Simulation summary

| formula | space group | system | theory | remark | result |
|---|---|---|---|---|---|
| HBr on clean amorphous HfO₂ | - | coverage 0.84 per nm², reacted: split into Br (on Hf) and H (on O), 1 Br-H bond opened | ωB97M-V//r2SCAN+rVV10 | not checked against measurements; one small patch, and a learned potential made the glass; other products may be lower | reactive adsorption energy relative to the gas-phase molecule (negative = exothermic) -2.85 eV |
| clean Ir(111) | - | band of the antisymmetric C-H stretch of CH3 bonded to N (the 3rd highest in wavenumber of 3 such; 3 modes per cell) at the reacting site after the step Hf(NMe2)4 → Hf(NMe2)3* + NMe2*, slab model with a cell area of 1.0 nm² | PBEsol | such values missed their lab check in r2SCAN+rVV10; the product may have lower forms | intensity-weighted average harmonic wavenumber 2882 cm^-1 |
| bare Ta(110) | - | surface Ta atom (bonded to 10 Ta, and to O and C of the adsorbate; 0.1 Å above the adsorbate-free surface's top heavy atom; one of 5 alike) beside reacted W(CO)6 (split into C5O5W (on Ta) and CO (on Ta)), coverage 0.81 per nm² | r2SCAN ΔSCF on r2SCAN+rVV10 geometries | its lab check passed, but had no case like this; other products may be lower | Ta 4f7/2 binding energy (referenced to the Fermi level, calibrated to one measured line) 22.31 eV; ΔBE(Ta 4f7/2) vs. the substrate peak 0.74 eV; ΔBE_initial(Ta 4f7/2) vs. substrate peak 0.80 eV; core-hole screening contribution to the Ta 4f7/2 BE shift relative to the substrate signal -0.06 eV |
| outward migration of H at the C54-phase TiSi₂(131) surface with mixed Si/Ti termination | - | axes a < b < c, the most weakly bound atom of an adsorbed layer of 9.5 H atoms/nm² (7 per cell), with the others left on the surface, from its most stable site up to 2.15 Å deep to that on the surface, no tunneling | RPBE + harmonic transition-state theory on rescaled rev-vdW-DF2 geometries and vibrations | not checked against measurements | common logarithm of the first-order rate constant (s⁻¹) at 200 °C 11.1; common logarithm of the first-order rate constant (s⁻¹) at 300 °C 11.5; common logarithm of the first-order rate constant (s⁻¹) at 400 °C 11.7 |
| Ru | P6₃/mmc | Arᵢ defect, Ar(g) → Ar at the minimum-energy site, 4 Ru in its coordination shell | r2SCAN | not checked against measurements; the small cell strains the interstitial, raising its energy | solution energy E_sol excluding zero-point energy 14.09 eV; solution energy E_sol including zero-point energy 14.16 eV |
| β-Si₃N₄ | - | Ge_Si-Ge_Si, charge -1, spin 1/2, about C1 symmetry, nucleus: Si with 4 N at 1.65 to 1.74 Å, 3.02 Å from the atom with the most spin | DD-PBE0 on HSE06 geometries | this charge is never the stable one; the isotropic part lacks core polarization | isotropic HFCC of ²⁹Si -41.3 MHz; b(²⁹Si) (A∥ = a + 2b) -4.37 MHz |
| interstitial H in amorphous In-Ga-Mg oxide (In:Ga:Mg = 1:1:1) | - | 154-atom sample no. 5, Fermi level at the conduction band minimum, against ½H2 | HSE06 | a learned potential made the glass; not checked against measurements | site-minimum formation energy, charge +1 -1.18 eV; formation energy at the most stable site in charge state -1 (hydride only at charge -1) 0.46 eV; formation energy at the energetically preferred site for a hydroxyl beside a pair of trapped electrons, net charge -1 -0.22 eV |
| γ-InSe in space group R3m with Si on 6.25% of its In sites, N(Si) = 1.1×10²¹ cm⁻³ | - | bulk layered crystal, periodic array of neutral dopants, site beside 3 Se and 1 In (in its layer's upper half, along z), at the undoped r2SCAN+rVV10 lattice, site symmetry 3m | r2SCAN+rVV10 | not checked against measurements; another form is close in energy, and other methods may prefer it | ⟨dNN⟩ around Si 2.446 angstrom; d_min(Si–NN) 2.368 angstrom; max. Si NN distance 2.682 angstrom; off-centre displacement of silicon 0.13 angstrom; average nearest-neighbor distance of the replaced atom in the undoped crystal 2.680 angstrom |
| GaP (F-43m) with a substitutional carbon concentration of 1.5×10²¹ cm⁻³ (6.25% of the phosphorus sublattice) | - | periodically repeated neutral dopants, lattice constants fixed at the undoped r2SCAN values, no SOC | TASK on r2SCAN geometries | not checked against measurements | rigid-band EV − EF of the undoped host at the same hole density 0.356 eV; density of states at EF with the host bands unperturbed and EF shifted to give the same hole concentration 6.9e+21 per eV per cm³ |
| one additional O atom incorporated in an amorphous TaB₂ matrix | - | in one cell, at the highest saddle of the easiest endless path, with nearby atoms Ta 1.98, Ta 2.00, Ta 2.04, B 2.07, B 2.10 Å away | r2SCAN | a learned potential made the glass | Bader charge on O -1.21 e; estimated oxygen partial volume v_O 10.7 Å³; largest shift in a host atom's position (one boron atom) 0.97 angstrom |
| alpha-Al2O3 | R-3c | Si on Al's site next to interstitial O, charge 0, spin 1/2, about C1 symmetry, nucleus: O with 1 Si at 1.70 Å and 3 Al at 1.90 to 2.02 Å, 2.08 Å from the atom with the most spin | r2SCAN on HSE06 geometries | this charge is never the stable one | ¹⁷O NQCC 2.12 MHz; spin-up minus spin-down electron count in the atom's Voronoi cell 0.046 electrons |
| Ni/Rh(111) (single adatom, 3% biaxial compression) | - | - | PBEsol | functionals disagree on its spin | shortest interatomic distance to Rh at the top of the lowest hopping barrier 2.31 angstrom; adatom z coordinate at the saddle point of the easiest hop, with the clean surface's topmost atom at z = 0 1.86 angstrom; net Bader charge at the saddle point of the lowest-energy hopping path 0.19 e; absolute value of the Hirshfeld-projected spin moment on the adatom, easiest-hop TS 0.00 μ_B |